## GeTeSe glass (atomic ratio Ge:Te:Se = 35:27:38)
r2SCAN+rVV10 results
remark: a learned potential made the glass
material density: 4.719 g/cm^3
modulus of elasticity in tension: 19.2 GPa
mean coordination: 2.72
bond length (mean): 2.502 angstrom
formation energy: -0.0890 eV/atom

## Ta27.5Y1.4O71 glass
r2SCAN+rVV10 results
remark: a learned potential made the glass
material density: 7.490 g/cm^3
modulus of elasticity in tension: 90.6 GPa
mean number of nearest neighbours around a cation: 5.68
bond length (mean): 1.977 angstrom
formation energy: -3.06 eV/atom